Computed values

harmonic transition-state theory on rev-vdW-DF2 run on CHCCHCH(C)O* fragmentation step giving CHCCH* + CCHO* on an Mo(111) slab (remark: this method missed its lab check on barriers) finished: lg(k_fwd/s⁻¹) at 200 °C = 8.1, lg(k_fwd/s⁻¹) at 300 °C = 9.0, lg(k_fwd/s⁻¹) at 400 °C = 9.7, base-10 logarithm of the per-site reverse rate constant in s⁻¹ at 300 °C and unit coverages = 1.3